At the r2SCAN+rVV10 level, monoclinic Bi2 Ni2 S5 (space group C2/m) shows a formation energy of -0.42 eV/atom. At the r2SCAN level, triclinic Si5 Ti2 (space group P-1) shows a volume of 14.8 Å³/atom. According to r2SCAN+rVV10, orthorhombic Ge1 Ir2 O7 (space group Pnma) (remark: the magnetic order is undecided) has a magnetic moment of 0.05 μB/atom. According to r2SCAN+U, monoclinic Ca1 Fe1 O4 V1 (space group P21/c) has a shear modulus of 95 GPa and a Young's modulus of 243 GPa.